DFT results

The recoil ejection of MoF from the surface of 1L MoS2 with 8.6 F_S substitutions per nm² (kick along the outward surface normal applied to MoF as a unit, bridging ligands included, 3 Mo-S, 2 Mo-F and 2 F-Mo surface bonds, Mo 1.90 Å beneath the topmost atom, 1.40 nm² supercell, T = 0 K) was studied in r²SCAN, where its mean Bader charge of the F bonded to it (before the kick) equals -0.72 e, its mean Bader charge of the Mo bonded to it (before the kick) equals 1.23 e and its mean Bader charge of the S bonded to it (before the kick) equals -0.52 e.